[DFT-HSE06] Ca8Pd5AuZn2 (No. 42), Fmm2 order with 17% unlike pairs: theoretical E_gap = 0.00 eV
[DFT-r2SCAN] ScZr2In3 (Cmmm), -3.6% biaxial strain in the (010) plane: theoretical E_gap = 0.00 eV
[HISS] SrPbPI (No. 25), on the lattice of SrPbPBr: theoretical E_gap = 0.70 eV
[DFT-HSE06] CdBe2S3 (Cc), on the lattice of MgBe2S3: theoretical E_gap = 3.95 eV